First-principles data

[r2SCAN with HSE06 band edges] periclase (magnesium oxide), boron interstitial (B_{i}) (remark: a lower state may be missing; a further charge may be stable): most positive stable charge state = 3 e, lowest stable defect charge state = -1 e
[HSE06 on r2SCAN geometries] In-Ga-O in the amorphous phase (In:Ga at. ratio 1:1), O atom (bonded to 3 In and 1 Ga; 3.60 Å from the defect) at an O vacancy holding two H (charge +2; as one H on metal and a hydroxyl; the missing O was bonded to 1 In and 2 Ga; nearest metals In at 2.0 Å, Ga at 2.2 Å, Ga at 2.2 Å, Ga at 3.2 Å and In at 3.3 Å) (remark: such values missed their lab check; a learned potential made the glass; the structure isn't a minimum in HSE06): C_Q(¹⁷O) = 2.93 MHz
[r2SCAN+rVV10//rev-vdW-DF2] SiCl3I_ads → SiCl2I_ads + Cl_ads on silicon-terminated TiSi2(111) with the C54 structure (remark: the same calculation in rev-vdW-DF2 missed its lab check): Ea from the adsorbed reactant = 0.62 eV, saddle-point energy with respect to the gaseous reactant = 0.15 eV
[DD-PBE0 on HSE06 geometries] 4H-silicon carbide, vacancy–chlorine complex (VC–ClC), 4H polytype, charge +2, spin 1/2, on the quasi-cubic site of C and the quasi-cubic site of C, about C1 symmetry, nucleus: Si with 3 C at 1.87 to 1.91 Å and 1 Si at 2.62 Å, 3.2 Å from the atom with the most spin: integrated spin magnetization in the atom's Voronoi volume = 0.184 electrons